DFT results

Within r2SCAN, La₄Hf₃O₁₂(0001) in #148 is found to have a valence band maximum below the vacuum level of 5.57 eV.
The (100) surface of Cs2NaErF6 in Fm-3m was studied in r2SCAN (remark: 4f levels left out), where its valence band maximum below the vacuum level equals 6.95 eV.
Within r2SCAN, MnCrSe₂(100) in #12 is found to have a valence band maximum below the vacuum level of 5.13 eV.
Within r2SCAN, the (010) surface of Ca3OsN3 in Cmcm is found to have a valence band maximum below the vacuum level of 3.47 eV.
Ba₂CaMg₂As₂F₄(105) in #139 was studied in r2SCAN, where its valence band maximum below the vacuum level equals 3.50 eV.
Cu₃Nb₇O₁₉(100) in #5 was studied in r²SCAN+U, where its valence band maximum below the vacuum level equals 6.36 eV.
The (110) surface of Ga4SbSi3P3N12 in P-43n was studied in r2SCAN, where its valence band maximum below the vacuum level equals 5.91 eV.
Within r2SCAN, MgHgSb₂(001) in #14 is found to have a valence band maximum below the vacuum level of 4.67 eV.
Within r²SCAN+rVV10, the (0001) surface of Hg3W8Se16 in P-3m1 is found to have a valence band maximum below the vacuum level of 5.36 eV.
Within r²SCAN+rVV10, pyrite-type zinc diselenide(100) is found to have a valence band maximum below the vacuum level of 5.18 eV.
Within r2SCAN, Pr₂Fe₂O₃Te₂(105) in #139 (remark: 4f levels left out) is found to have a valence band maximum below the vacuum level of 3.79 eV.
Within r²SCAN+U, iron(III) tantalate(011) in #14 is found to have a valence band maximum below the vacuum level of 7.68 eV.
Within r2SCAN, HfTiNb₄O₈N₄(130) in #12 is found to have a valence band maximum below the vacuum level of 6.42 eV.
InGa₃S₄(201̄) in #11 was studied in r²SCAN+rVV10, where its valence band maximum below the vacuum level equals 5.62 eV.
Tl₄CaTe₃(001) in #140 was studied in r²SCAN+rVV10, where its valence band maximum below the vacuum level equals 4.62 eV.
Within r2SCAN, the (101) surface of Ca2NbO4 in Pbam is found to have a valence band maximum below the vacuum level of 2.19 eV.
Within r2SCAN, BaSn₂Sb₂(0001) in #166 is found to have a valence band maximum below the vacuum level of 3.90 eV.
LiAs₃O₈(100) in #65 was studied in r2SCAN, where its valence band maximum below the vacuum level equals 8.14 eV.
MgZn₃O₄(010) in #31 was studied in r2SCAN, where its valence band maximum below the vacuum level equals 6.16 eV.
Within r²SCAN+rVV10, the (100) surface of Sb2OSe2 in C2/m is found to have a valence band maximum below the vacuum level of 5.27 eV.
Within r2SCAN, Li₅AsO₅(010) in #12 is found to have a valence band maximum below the vacuum level of 5.39 eV.
Within r²SCAN+rVV10, magnesium polonide(011̄5) in #166 is found to have a valence band maximum below the vacuum level of 4.81 eV.
The (001) surface of SrMnSn in P4/nmm was studied in r2SCAN, where its valence band maximum below the vacuum level equals 2.20 eV.
K₅InSe₄(001) in #11 was studied in r²SCAN+rVV10, where its valence band maximum below the vacuum level equals 3.17 eV.